DFT results

| Crystal | Symmetry | Case | Method | Remark | Result |
|---|---|---|---|---|---|
| Li5TaO5 | C2/m, no. 12 | (001) surface, top layer half a layer of Li, then Li and O | r2SCAN | - | change in distance of the outermost Li atoms from the slab midplane on relaxation -0.22 Å |
| Sc6InS4 | Cmcm, no. 63 | (001) surface, top layer Sc, then S | r2SCAN | - | electron work function 3.11 eV |
| Ba2AsSe3Br | Pnma, no. 62 | Ge substituting for As | r2SCAN+rVV10 with HSE06 band edges | - | ε(0/-) − E_v 1.01 eV; E_c − ε(0/-) 1.58 eV |
| Mg2GaPN4 | Pmn2_1, no. 31 | N-on-Ga antisite defect | r2SCAN with HSE06 band edges | - | no. of unpaired e⁻ (charge +2) 0.00; no. of unpaired e⁻ (charge +1) 1; no. of unpaired e⁻ (charge 0) 0.00; no. of unpaired e⁻ (charge -1) 1; no. of unpaired e⁻ (charge -2) 0.00 |
| SnGe3O8 | Immm | interstitial O | HSE06 | - | ε(+/0) − E_v 0.81 eV; E_c − ε(+/0) 2.49 eV |
| La3Y2ScTe6 | C2/m, no. 12 | (100) surface, top layer LaYTe, then Te | r2SCAN+rVV10 | - | surface energy σ 0.55 J/m2 |
| K2RuCl6 | C2/m, no. 12 | (100) surface, top layer Cl, then K | r2SCAN+rVV10 | - | local magnetic moment of the topmost Ru atoms 1.33 μB |
| Nd2Zn5Sn | Cmcm, no. 63 | (010) surface, top layer Zn, then 2 Zn | r2SCAN | - | electron work function 4.15 eV |
| chalcopyrite CuAlSe2 | I-42d | (102) surface, ending in CuAlSe2 over CuAlSe2, from the bulk band edges | r2SCAN | - | IP 5.35 eV |
| BiIrS | P2_13, no. 198 | (100) surface, top layer BiS, then Ir, from the bulk band edges | HSE06 | - | IP 5.22 eV |
| ZrSnTe | P4/nmm | neutral Zr vacancy, Zr-rich | r2SCAN | - | formation energy 2.28 eV |
| hexagonal BN | - | F_i diffusion, charge state -1 | RPA+ on r2SCAN's orbitals | this method missed its lab check | E_mig (within the (0 0 1) plane) 0.49 eV |
| InAsS4 | I-4, no. 82 | Sn substituting for In | r2SCAN+rVV10 with HSE06 band edges | further charges may be stable | PL FWHM (300 K, hole capture, initial charge -1) 0.48 eV |
| Na2CuH3 | Cmce, no. 64 | Zn substituting for Cu | HSE06 | - | ε(+/-) − E_v 2.57 eV; E_c − ε(+/-) 1.08 eV |
| ScSbTe3 | Pnma, no. 62 | Zr substituting for Sc, at the chemical potential limit most favorable to the defect | r2SCAN+rVV10 with HSE06 band edges | - | formation energy (E_F = E_g/2) 0.34 eV |
| Hf3ZrO8 | P-1, no. 2 | Al substituting for Zr, at the chemical potential limit most favorable to the defect | r2SCAN with HSE06 band edges | - | formation energy (E_F = E_g/2) 1.05 eV |
| La3CoWO6S3 | P6_3/m, no. 176 | Co vacancy, at the chemical potential limit most favorable to the defect | r2SCAN with HSE06 band edges | - | formation energy (E_F = E_g/2) 0.56 eV |
| Cs2Sn(NH2)6 | P-3 | Al on Sn's site | HSE06 | - | ε(+/-) − E_v 2.25 eV; E_c − ε(+/-) 2.00 eV |
| SrCaO2 | I4_1/amd, no. 141 | N substituting for O | r2SCAN with HSE06 band edges | - | ε(0/-) − E_v 2.62 eV; E_c − ε(0/-) 2.40 eV |
| CuGaTeS | Cc, no. 9 | vanadium substituting for Cu | r2SCAN with HSE06 band edges | - | no. of unpaired e⁻ (charge +2) 2; no. of unpaired e⁻ (charge +1) 3; no. of unpaired e⁻ (charge 0) 4 |
| Y3Pd20P6 | Fm-3m, no. 225 | (100) surface, top layer 4 Pd, then 4 Pd and P | r2SCAN | - | electron work function 4.68 eV |
| BiRuSe | P21/c | I on Se's site, in the growth that favours it most | r2SCAN with HSE06 band edges | further charges may be stable | formation energy (E_F = E_g/2) 1.65 eV |
| MgZn7O8 | P3m1 | Mg and Zn on each other's sites, charge: 0 | r2SCAN | - | close anti-site pair energy 0.01 eV |
| perovskite GdNiO3 | Pnma, no. 62 | neutral Gd vacancy, Gd-rich growth conditions | r2SCAN+U | - | formation energy 12.71 eV |
| Li3DySb2 | P-3m1 | Dy on Li's site, site 1a at 0 0 0, in the growth that favours it most | r2SCAN with HSE06 band edges | further charges may be stable | formation energy at the VBM for charge state +2 0.49 eV; formation energy at the VBM for charge state +1 0.59 eV; formation energy at the VBM for charge state 0 0.71 eV |
| RbTmO2 | R-3m, no. 166 | Zr substituting for Tm, at the chemical potential limit most favorable to the defect | r2SCAN with HSE06 band edges | further charges may be stable | formation energy (E_F = E_g/2) -0.77 eV |
| Al8SbAs7 | F-43m, no. 216 | - | r2SCAN | - | formation energy from the elements -0.56 eV/atom |
| Y3CuSiS7 | P63 | Ho on Y's site, in the growth that favours it most | r2SCAN with HSE06 band edges | - | formation energy (E_F = E_g/2) 0.07 eV |
| SrSi2O5 | Cmce, no. 64 | (001) surface, top layer Sr, then 2 O | r2SCAN | - | change in distance of the outermost Sr atoms from the slab midplane on relaxation -0.19 Å |
| La5Tl3 | I4/mcm | (110) surface, ending in La2Tl2 over 2 La | r2SCAN | - | electron work function 3.24 eV |
| polar orthorhombic HfO2 | - | Cr_i diffusion, charge state 0, unpaired electrons: 2 | RPA+ on r2SCAN's orbitals | If the spin changes on the way, to 4 unpaired electrons, the barrier in r2SCAN could be as low as 1.75 eV; If the spin changes on the way, to 4 unpaired electrons, the barrier in HSE06 could be as low as 1.60 eV; this method missed its lab check | diffusion barrier along [0 0 1] 2.52 eV |
| rutile ZnF2 | P42/mnm | O on F's site | r2SCAN with HSE06 band edges | further charges may be stable | ε(0/-) − E_v 3.26 eV; E_c − ε(0/-) 2.90 eV |